Calculated properties

formula & space group & theory & density [g/cm³] & energy above competing phases [meV/atom] & cohesive energy [eV/atom] & states at Fermi level [per eV per atom] \\
\hline
Li4Ta5Os4Al3 & P-43m & PBE & 12.20 & 11 & 6.03 & 0.69 \\